First-principles data

| Compound | Space group | Theory | Result |
|---|---|---|---|
| ordered Hf$_{0.25}$Ti$_{0.75}$Si | Pm | r²SCAN | Hf 5d orbital occupancy per atom 3.4; centre of gravity of the occupied Hf 5d states with respect to the Fermi energy -2.79 eV; Ti 3d orbital occupancy per atom 3.1; centre of gravity of the occupied Ti 3d states with respect to the Fermi energy -1.98 eV; Si 3p orbital occupancy per atom 3.0; centre of gravity of the occupied Si 3p states with respect to the Fermi energy -4.03 eV |
| Ca$_{2}$InN$_{2}$ | C2/m | r²SCAN | In 5s orbital occupancy per atom 1.0; centre of gravity of the occupied In 5s states with respect to the Fermi energy -6.17 eV; In 5p orbital occupancy per atom 1.5; centre of gravity of the occupied In 5p states with respect to the Fermi energy -2.63 eV; N 2p orbital occupancy per atom 4.5; centre of gravity of the occupied N 2p states with respect to the Fermi energy -2.48 eV |
| Ni$_{2}$SiAs | Pbca | r²SCAN | As 4p orbital occupancy per atom 3.6; centre of gravity of the occupied As 4p states with respect to the Fermi energy -4.29 eV |
| PtCu$_{4}$Ga | P$\bar{3}$m1 | r²SCAN | Pt 5d orbital occupancy per atom 9.2; centre of gravity of the occupied Pt 5d states with respect to the Fermi energy -3.67 eV; Cu 3d orbital occupancy per atom 9.8; centre of gravity of the occupied Cu 3d states with respect to the Fermi energy -3.07 eV; Ga 4s orbital occupancy per atom 1.3; centre of gravity of the occupied Ga 4s states with respect to the Fermi energy -7.62 eV |
| NiB$_{2}$S$_{4}$O$_{16}$ | C2/c | r2SCAN+U | O 2p orbital occupancy per atom 4.8; centroid of the occupied O 2p PDOS (E$_{VBM}$ = 0) -3.27 eV |
| EuAcPd$_{4}$ | F$\bar{4}$3m | r²SCAN | Ac 5f orbital occupancy per atom 0.4; centre of gravity of the occupied Ac 5f states with respect to the Fermi energy -2.57 eV; Pd 4d orbital occupancy per atom 9.3; centre of gravity of the occupied Pd 4d states with respect to the Fermi energy -2.89 eV |
| LiNbO3-type zinc metagermanate | R3c | r²SCAN | Zn 3d orbital occupancy per atom 9.9; centroid of the occupied Zn 3d PDOS (E$_{VBM}$ = 0) -4.25 eV; Ge 4s orbital occupancy per atom 0.6; centroid of the occupied Ge 4s PDOS (E$_{VBM}$ = 0) -8.12 eV; Ge 4p orbital occupancy per atom 1.0; centroid of the occupied Ge 4p PDOS (E$_{VBM}$ = 0) -5.25 eV |
| La$_{7}$Ru$_{2}$Sn$_{2}$ | Imm2 | r²SCAN | Sn 5s orbital occupancy per atom 1.3; centre of gravity of the occupied Sn 5s states with respect to the Fermi energy -7.06 eV; Sn 5p orbital occupancy per atom 2.9; centre of gravity of the occupied Sn 5p states with respect to the Fermi energy -1.69 eV |